SnSi7 (space group Cm) by GFN1-xTB (tight binding) -> lowest optical phonon frequency at Γ (imaginary shown as negative) 56.62 cm-1
Ca3InO (space group Pm-3m) by r2SCAN -> near-Fermi-level density of states (DOS, window half-width ≈ 0.4 eV) 0.507 states/eV per atom
MgLaY (space group I4mm), +2.25% shear strain between [110] and [001] by rVV10 -> computed E_gap 0.0 eV
VMoF6 (space group R-3), +1.5% uniaxial strain along [11-20] by PBEsol -> volume per atom 13 Å^3/atom